r²SCAN+rVV10 run on Ge(100)-(2×1), with one H on each dimer atom, after adsorbing 2.3 HCl per nm², 1.28 nm² cell (remark: a rebuilt layer, which a real surface needn't reach; from a provisional projection) finished: mean ICOHP per Cl–Ge bond, added Cl with 1 Ge neighbours = -6.08 eV, ICOBI_avg (Cl–Ge) for added Cl with 1 Cl–Ge bonds = 0.86